First-principles data

compound	symmetry	system	method	theoretical band-gap energy [eV]	measured
GeSiC	No. 156	at 6 GPa	DFT (PBEsol)	0.00	-
wurtzite silicon carbide	-	-	DD-RSH-CAM	3.42	band gap = 3.3 eV (2H, 298 K, indirect, approximate)